Simulation summary

## LaFeO₄ (space group I4₁/amd), transition: Curie
r2SCAN+U fit to orders results
Curie-Weiss temperature by the fit to orders: 63 K

## MnCl3 (space group P31), transition: Curie
r2SCAN+rVV10 fit to orders results
Curie-Weiss temperature by the fit to orders: 316 K